monoclinic MgZn₇O₈ (Pm) | MACE-MPA-0 (machine-learned potential) | E_f -1.72 eV/atom